Formula; Symmetry; Theory; Calculated smallest valence-to-conduction band gap at the same k-point [eV]
Br3F; Cmc21; DFT (LDA); 1.663